Simulation summary

hexagonal Al3Hf3Nb2 [P63/mcm]
functional: DFT (PBEsol)
density of states within about 0.4 eV of the Fermi level: 0.719 states/eV per atom

trigonal MoP [P3m1], neutral P-on-Mo antisite (P_Mo), supercell size: 36 atoms
functional: PW91
density of states within about 0.4 eV of the Fermi level: 0.423 states/eV per atom

rhombohedral NiSi4Ti [R-3m], Al at the Si position (Al_Si) (7-fold site), site fraction 1/16
functional: AM05
density of states within about 0.4 eV of the Fermi level: 0.310 states/eV per atom

rhombohedral AlGaPSb [R3m], O at the P position (O_P), site fraction 1/7
functional: DFT (PBEsol)
density of states within about 0.4 eV of the Fermi level: 0.135 states/eV per atom

trigonal As2In3N [P3m1]
functional: DFT (PBE)
density of states within about 0.4 eV of the Fermi level: 0.124 states/eV per atom

β-AuTi3, Zn at the Au position (Zn_Au), site fraction 1/8
functional: r2SCAN meta-GGA
density of states within about 0.4 eV of the Fermi level: 0.996 states/eV per atom

pyrite-type PdSe2, As at the Se position (As_Se), 6.25% As doping
functional: DFT-LDA
density of states within about 0.4 eV of the Fermi level: 0.545 states/eV per atom

tetragonal AlRu2Ti [P4/mmm], Ag at the Ru position (Ag_Ru), 25% Ag doping
functional: PW91
density of states within about 0.4 eV of the Fermi level: 0.376 states/eV per atom

trigonal CoNi2Si6 [P-3m1]
functional: DFT-LDA
remark: doubtful
density of states within about 0.4 eV of the Fermi level: 0.231 states/eV per atom

6R-CaSi2 [R-3m], Sc at the Ca position (Sc_Ca), 12.5% Sc doping
functional: vdW-DF-C09
density of states within about 0.4 eV of the Fermi level: 0.242 states/eV per atom

Ga3AlN3P [P3m1], Hg substituting for Ga (site 3 of 3), 1 in 12
functional: DFT-LDA
density of states within about 0.4 eV of the Fermi level: 0.069 states/eV per atom

trigonal Mo2S8TaW [P3m1], neutral S vacancy defect (Vac_S) (site 2 of 8), supercell size: 36 atoms
functional: GFN1-xTB (tight binding)
remark: doubtful: it relaxed to a cell whose proportions differ from the given one's by over 8%
density of states within about 0.4 eV of the Fermi level: 0.234 states/eV per atom

Ti2V2GeSi7 [C2], Cu substituting for Si (next to 5 Si, 3 Ti and 2 V), 14.3% Cu
functional: DFT (PBEsol)
density of states within about 0.4 eV of the Fermi level: 0.529 states/eV per atom

C15 LuNi2
functional: r2SCAN meta-GGA
density of states within about 0.4 eV of the Fermi level: 0.685 states/eV per atom

fluorite-type H2Lu [Fm-3m], C at the H position (C_H), site fraction 1/16
functional: DFT (PBEsol)
density of states within about 0.4 eV of the Fermi level: 0.155 states/eV per atom

cubic CoNi3Si8 [Pm-3m], neutral Ni vacancy defect (Vac_Ni), supercell size: 24 atoms
functional: PW91
density of states within about 0.4 eV of the Fermi level: 0.274 states/eV per atom

RhCoCuNi [Pmm2]
functional: r2SCAN meta-GGA
density of states within about 0.4 eV of the Fermi level: 0.981 states/eV per atom
spin polarisation near the Fermi level: -63.87 %
largest spin moment on one atom: 2.147 μB

orthorhombic Hf3N4Zr [Imm2]
functional: DFT-LDA
density of states within about 0.4 eV of the Fermi level: 0.241 states/eV per atom

IrAl2 [P4/mmm]
functional: rev-vdW-DF2
density of states within about 0.4 eV of the Fermi level: 0.315 states/eV per atom

orthorhombic NbO8TiVW [Pmmm]
functional: rSCAN
density of states within about 0.4 eV of the Fermi level: 0.424 states/eV per atom
spin polarisation near the Fermi level: 58.24 %
largest spin moment on one atom: 1.756 μB

spinel LiS4Ti2
functional: GFN1-xTB (tight binding)
density of states within about 0.4 eV of the Fermi level: 0.866 states/eV per atom

Ni6GeSi [P4/mmm]
functional: DFT-LDA
remark: doubtful
density of states within about 0.4 eV of the Fermi level: 0.570 states/eV per atom

NiTi martensite, neutral Ni vacancy defect (Vac_Ni), biaxially strained by -1.5% in the (010) plane, cell of 24 atoms
functional: r2SCAN meta-GGA
density of states within about 0.4 eV of the Fermi level: 0.906 states/eV per atom

NbW2MoSe8 [P3m1], P substituting for Se (site 4 of 8), 1 in 24
functional: PBE+D3(BJ)
remark: doubtful
density of states within about 0.4 eV of the Fermi level: 0.301 states/eV per atom